First-principles data

HSE06 hybrid DFT gives BaPbW2O8 [I-4m2, tetragonal] (remark: without LO-TO splitting) a maximum zone-center phonon frequency (no LO-TO splitting) of 985 1/cm.
GGA-PBEsol predicts that rutile stannic oxide ([110] axis strained by +1.6%, remaining dimensions unchanged) (remark: without LO-TO splitting) has a maximum zone-center phonon frequency (no LO-TO splitting) of 716 1/cm. When unstrained SnO2 (rutile, P42/mnm) is measured, the highest zone-centre phonon is 776 cm⁻¹ (B2g Raman).
LC-ωPBE predicts that BaSrBiVO6 [R3, rhombohedral] (with the lattice vectors of BaSrBiSbO6) (remark: without LO-TO splitting) has a maximum zone-center phonon frequency (no LO-TO splitting) of 877 1/cm.
HSE06 hybrid DFT gives strontium zinc oxide [R-3m, rhombohedral] (6 GPa) (remark: without LO-TO splitting) a maximum zone-center phonon frequency (no LO-TO splitting) of 806 1/cm.